First-principles data

r2SCAN+rVV10 predicts that MgO in the rock-salt structure with Be occupying 1 of the 16 Mg sites in the cell (Cm-symmetry film with +2% equibiaxial strain in the (001) plane) (remark: not checked against measurements) has an effective coordination number (ECN) of beryllium of 3, a largest Be displacement magnitude u_max from ideal positions of 0.65 Å and a largest O displacement magnitude u_max from ideal positions of 0.16 Å.